Simulation summary

[ωB97M-V//r2SCAN+rVV10] α-cristobalite SiO2(101) surface with a single-silanol density of 4.9 nm⁻², reaction O-ZrCl3* + NH3 → O-ZrCl2(NH2)* + HCl (co-reactant's ligand exchange; following O-H* + ZrCl4 → O-ZrCl3* + HCl; the grafted Zr is bonded to one O and one OH of the surface), 1.63 nm² cell (remark: not checked against measurements): adsorption energy before reaction (negative if bound) = -1.21 eV, reaction energy (from the separated reactants to the separated products) = 0.91 eV, reaction energy (from the separated reactants to the separated products, at the best site found) = 0.86 eV, reaction energy (from the separated reactants to the adsorbed products, before desorption) = 0.71 eV, desorption energy of the gaseous product = 0.21 eV
[r2SCAN+rVV10] β-Si3N4(10-10) surface with 4.5 NH2/nm² and 4.5 NH/nm², reaction N-H* + Hf(NMe2)4 → N-Hf(NMe2)3* + HNMe2 (first ligand exchange), 1.32 nm² cell (remark: not checked against measurements): adsorption energy before reaction (negative if bound) = -1.11 eV, reaction energy (from the separated reactants to the separated products) = -0.77 eV, reaction energy (from the separated reactants to the separated products, at the best site found) = -1.05 eV, reaction energy (from the separated reactants to the adsorbed products, before desorption) = -1.54 eV, desorption energy of the gaseous product = 0.77 eV
[RPBE//r2SCAN+rVV10] clean Si(001)-(2×1) under +1.5% biaxial strain, reaction Si2H6(g) → Si2H5* + H* (dissociative adsorption) at the two atoms of one dimer (bare Si and bare Si), 2.44 nm² cell (remark: not checked against measurements): adsorption energy before reaction (negative if bound) = 0.12 eV, reaction energy (from the separated reactants to the product) = -1.63 eV
[HSE06-D3(BJ)//r2SCAN+rVV10] clean Si-terminated Ge(001)-(2×1), reaction Si2H6(g) → Si2H5* + H* (dissociative adsorption) at the two atoms of one dimer (bare Si and bare Si), 2.56 nm² cell (remark: not checked against measurements): adsorption energy before reaction (negative if bound) = -0.79 eV, reaction energy (from the separated reactants to the product) = -2.64 eV
[rev-vdW-DF2//r2SCAN+rVV10] hydrogen-covered Si(001)-(2×1) surface, apart from the reaction site, with one carbon atom directly underneath that site, reaction Ge2H6(g) → GeH3* + GeH3* (dissociative adsorption) at the two atoms of one dimer (bare Si and bare Si), 2.36 nm² cell (remark: not checked against measurements): adsorption energy before reaction (negative if bound) = -0.54 eV, reaction energy (from the separated reactants to the product) = -2.48 eV
[r2SCAN+rVV10] a-HfO2 surface, F surface density 6.7 nm⁻², ligand transfer F* + SOCl2 → Cl* + SOFCl, which hands Cl to a top Hf atom (originally bonded to 5 F and 1 O), 1.19 nm² cell (remark: not checked against measurements; one patch of a glass that a learned potential made; the surface is metastable, as it has a lower form): adsorption energy before reaction (negative if bound) = -0.94 eV, reaction energy (from the separated reactants to the separated products) = 0.19 eV, reaction energy (from the separated reactants to the adsorbed products, before desorption) = -0.10 eV, desorption energy of the gaseous product = 0.29 eV
[RPBE//r2SCAN+rVV10] otherwise H-passivated Ge(110) surface, reaction SiHCl3(g) → SiCl3* + H* (dissociative adsorption) at two bonded surface atoms (bare Ge and bare Ge), 1.36 nm² cell (remark: not checked against measurements): adsorption energy before reaction (negative if bound) = 0.30 eV, reaction energy (from the separated reactants to the product) = -0.45 eV